Calculations on Co₂CrIn in Fm-3m, cubic with r²SCAN yield an atomic volume of 13.7 Å³/atom.